Simulation summary

Formula & Symmetry & System & Theory & Theoretical VBM–CBM gap [eV] \\
\hline
AlNbO$_{4}$ & P-4m2 & pressure: 20 GPa & HSE06@PBE & 4.51 \\